Simulation summary

Calculations on BeAl2SiN4 (I-42m) with r2SCAN+rVV10 yield a K0 of 221 GPa.
With r2SCAN+rVV10, we obtain for Mn3PtO4(OH)8 (P-1) a volume of 7.8 Å³ per atom.
With r2SCAN+rVV10, we obtain for Pb2Ac2O7 (P21) a shear modulus μ of 47 GPa and a Young's modulus of 125 GPa.
Calculations on K2ScTe2 (P-3m1) with r2SCAN+rVV10 yield a K0 of 17 GPa.
Calculations on Ra2P2S6 (P-1) with r2SCAN+rVV10 yield a volume of 26.0 Å³ per atom.
With r²SCAN, we obtain for LiAgGa2O4 (P-3m1) a theoretical density of 6.38 g/cm^3, an energy above the convex hull of competing phases of 21 meV per atom and a cohesive energy Ec of 4.48 eV per atom.
With r2SCAN+rVV10, we obtain for YInO2 (R-3m) a K0 of 95 GPa.
With r2SCAN+rVV10, we obtain for the (312) surface of B5AsP4 (I-4) a surface energy of 2.20 J m⁻².
With r²SCAN, we obtain for Y2AlVO6 (P21/c) a highest magnetic moment on any atom of 1.46 μB, a volume magnetization μ0M of 0.00 T and an energy gain of the FM state over the most stable alternative spin configuration of -2 meV per magnetic atom.
Calculations on the (10-13) Ge2Te3 surface (P-31m) with r2SCAN+rVV10 yield a surface energy of 0.26 J m⁻².
With r2SCAN+rVV10, we obtain for CaMgSe2 (Fd-3m) a shear modulus μ of 39 GPa and a Young's modulus of 96 GPa.
With r²SCAN, we obtain for LiCu3S2 (Pn-3m) a theoretical density of 5.13 g/cm^3 and a cohesive energy Ec of 3.66 eV per atom.